DFT results

Ga3TeSe2 [Cm, No. 8], +1% biaxial (001) strain at constant perpendicular cell length; PET-OMAD-S+D3(BJ) (machine-learned potential); lowest optical phonon at the zone centre (negative if imaginary): 45.43 cm⁻¹